reaction Ni(CH₂CHCH₂)₂* → Ni(CH₂CHCH₂)* + CH₂CHCH₂* on Si-terminated NiSi₂(111) precovered with 5.2 CH₂CHCH₂ per nm², supercell area of 1.15 nm² by rev-vdW-DF2 (remark: the layer has a lower arrangement that the search missed; the layer rearranges into a higher form than its reference, and a lower one may exist; the search may have missed a lower arrangement of the layer) → Ni-C distance in the transition state (breaking bond) 3.05 Å, magnitude of the transition state's imaginary frequency (rigid slab) 46 cm-1, net Bader charge on the adsorbate in the transition state -1.20 e, zero-point correction to the forward barrier 0.05 eV